* ZrCoSi3 in Cmmm, (100) surface, 7.6 Å film: HSE06 (remark: doubtful: it includes the strain energy of another functional's geometry) surface energy γ 2.1 J/m²
* Ti₃Ni₅ in P4/mmm: SevenNet-l3i5 (machine-learned potential) second-order elastic constant C44 44.35 GPa, Poisson's ratio (Voigt–Reuss–Hill average) 0.391
* Y2IrNi3 in R-3m, Au substituting for Ir, 1 in 4: HSE06 D(E) averaged from about 0.4 eV below to about 0.4 eV above E_F 0.516 states/eV per atom
* Cu₃O₂F₂ in P2₁/c, (010) surface, 9.0 Å film: HSE06 electron affinity 4.0 eV